Calculated properties

formula & system & functional & remark & result \\
\hline
amorphous InGaZnO4 of low density (4.75 g/cm³) & In atom (bonded to 5 O; 3.92 Å from the defect) at an O vacancy holding two H (charge +2; as one H on metal and a hydroxyl; the missing O was bonded to 2 In and 1 Ga; nearest metals Ga at 1.7 Å, In at 2.0 Å, In at 2.4 Å, Ga at 3.3 Å and Zn at 3.8 Å) & DFT-r2SCAN & such values missed their lab check, which had only other elements; a learned potential made the glass & ¹¹⁵In C_Q 309 MHz; η$_{Q}$ 0.46 \\
amorphous In-Zn mixed oxide with a molar In-to-Zn ratio of 5:1 & In atom (neighbours O at 2.07, 2.10, 2.11, 2.23 and 2.36 Å; nearest metal In at 3.10 Å; 1.95 Å from the defect) at an O vacancy (charge +2; the missing O was bonded to 2 In and 1 Zn; nearest metals In at 1.9 Å, Zn at 2.0 Å, In at 2.2 Å, In at 3.0 Å and In at 3.2 Å) & LAK on r2SCAN geometries & such values missed their lab check, which had only other elements; a learned potential made the glass; the structure isn't a minimum in HSE06; the sign means little, as η is near 1 & ¹¹⁵In C_Q 277 MHz; η$_{Q}$ 0.98 \\
amorphous 10:1:1 indium-gallium-zinc oxide & In atom (bonded to 6 O; 3.07 Å from the defect) at interstitial H (charge +1; as a hydroxyl; nearest metals In at 2.6 Å, In at 2.6 Å, In at 3.0 Å, In at 3.1 Å and In at 3.2 Å) & LAK on r2SCAN geometries & such values missed their lab check, which had only other elements; a learned potential made the glass; includes a lasting rearrangement of the glass & ¹¹⁵In C_Q 152 MHz \\
amorphous In-Ga-Zn oxide (In:Ga:Zn = 2:1:1) & In atom (bonded to 6 O at 2.10 to 2.21 Å), defect-free, quenched sample 7 & DFT-r2SCAN & such values missed their lab check, which had only other elements; a learned potential made the glass & ¹¹⁵In C_Q 101 MHz; η$_{Q}$ 0.47 \\
amorphous In-Ga-Zn oxide (In:Ga:Zn = 2:1:2) & In atom (bonded to 6 O; 3.91 Å from the defect) at an O vacancy holding one H (charge +1; as H on metal; the missing O was bonded to 3 In and 1 Ga; nearest metals Ga at 1.8 Å, In at 2.4 Å, In at 2.5 Å, In at 2.5 Å and Ga at 3.6 Å) & DFT-r2SCAN & such values missed their lab check, which had only other elements; a learned potential made the glass & ¹¹⁵In C_Q -131 MHz; η$_{Q}$ 0.37 \\
amorphous 2:1:3 indium-gallium-zinc oxide & In atom (bonded to 4 O and 1 H; to 5 O without the defect; 1.79 Å from the defect) at an O vacancy holding one H (charge -1; as H on metal; the missing O was bonded to 2 In and 2 Zn; nearest metals Zn at 1.9 Å, In at 1.9 Å, Zn at 2.3 Å, In at 2.6 Å and Zn at 3.7 Å) & DFT-r2SCAN & such values missed their lab check, which had only other elements; a learned potential made the glass; it may ionize in a larger cell; metals trap two of the electrons, and in HSE06 such forms are almost never as stable as charge +1 & ¹¹⁵In C_Q -251 MHz; η$_{Q}$ 0.67 \\
amorphous 1:3:2 indium-gallium-zinc oxide & In atom (bonded to 5 O at 2.06 to 2.32 Å), defect-free, melt-quenched sample 1 & HSE06 on r2SCAN geometries & such values missed their lab check, which had only other elements; a learned potential made the glass & ¹¹⁵In C_Q 422 MHz \\
amorphous In-Zn oxide (In:Zn = 2:1) & In atom (bonded to 5 O at 2.05 to 2.20 Å), defect-free, quenched sample 1 & r2SCAN with semicore states & such values missed their lab check, which had only other elements; a learned potential made the glass & ¹¹⁵In C_Q -230 MHz \\